First-principles data

Q: What does HSE06@PBE give for a 2D sheet of MoSeTe (P-3m1) (layer count 1) (remark: doubtful)?
A: The ionization energy is 5.60 eV.

Task: estimate the DFT (PBE) result for the (100) HInO₂ surface (Pmn2₁) (6.7 Å thick film).
Answer: ionization energy 6.67 eV

Experiment gives ZnTe (cubic) an ionisation energy of 5.76 eV (298 K, photoelectric threshold).
Task: estimate the DFT (PBE) result for the (10-10) hexagonal ZnTe surface (P6₃mc) (7.5 Å thick film).
Answer: ionization energy 5.26 eV

Task: estimate the HSE06 hybrid DFT result for the (110) surface of GeSe2 (I-42d) (12.8 Å film).
Answer: ionization energy 6.81 eV